Computed values

r2SCAN run on orthorhombic O3VY (1 2 1) in Pnma, #62 (remark: on (121), with the saddle 1.17 eV below the gas) finished: barrier to splitting gaseous H2O in the try's functional = 0.00 eV